Calculated properties

BaO8P2Si (space group C2/m), -2% axial strain in the [010] direction
functional: r2SCAN
volume: 12.5 Å³ per atom

Cs2F6RbRh (space group R-3)
functional: DD-r2SCANH
calculated band gap: 8.08 eV

ordered In0.75Ga0.25Sb (space group P-4m2)
functional: HSEsol
bulk modulus: 50 GPa

AgBiSn (space group F-43m)
functional: r2SCAN
volume: 27.4 Å³ per atom

GeLu2MoO8 (space group I-4)
functional: r2SCAN
remark: doubtful
hole mass (harmonic mean over directions): 4.092 m_e

Ba2SrCaAu (space group P4/mmm)
functional: r2SCAN
resistivity from phonons at 300 K (in the basal plane): 37.54 μΩ cm
resistivity from phonons at 300 K (along c): 44.32 μΩ cm
electron-phonon coupling constant λ: 0.194
electrons' mean free path at 300 K: 10.97 nm

CdCsI6Sc (space group P312)
functional: evGW0@r2SCAN
calculated smallest direct gap: 4.784 eV

CaGeP2 (space group I-42d)
functional: r2SCAN
remark: without LO-TO splitting
highest zone-center phonon: 401 cm⁻¹

Al2GaInSb4 (space group Amm2)
functional: PET-OMAD-S (machine-learned potential)
shear modulus (Hill average): 26.23 GPa
Young's modulus (Hill average): 66.75 GPa
Poisson's ratio (Hill average): 0.272
Vickers hardness (empirical estimate): 3.961 GPa
longitudinal speed of sound in a polycrystal: 4.104 km/s
transverse speed of sound in a polycrystal: 2.296 km/s

Cu3Y2Zn (space group R-3m)
functional: PBEsol
calculated band gap: 0.00 eV

Al2InNP2 (space group Cm)
functional: SevenNet-0 (machine-learned potential)
formation energy: -0.49 eV per atom

ilmenite-type CdO3Sn, -1.2% (10-10) biaxial strain
functional: HSE06
calculated smallest direct gap: 2.899 eV
experiment: unstrained CdO3Sn (ilmenite, R-3): band gap = 3.07 eV